{"compound": "adsorbed Si atom on C-precovered Mo(110), C precoverage 12.5 × 10¹⁴ cm⁻²", "system": "surface cell area 1.12 nm²", "method": "rev-vdW-DF2", "remark": "the surface itself rearranges; the layer rearranges into a lower form than its reference; the layer has a lower arrangement that the search missed; may include a further rebuilding of the surface", "nearest surface Mo distance from adsorbate Si [Å]": 2.43}
{"compound": "SiF₃* on tetragonal MoSi₂(110) (Mo/Si termination)", "method": "rev-vdW-DF2", "nearest surface Mo distance from adsorbate Si [Å]": 2.54, "F–Si bond length in the adsorbate [Å]": 1.62}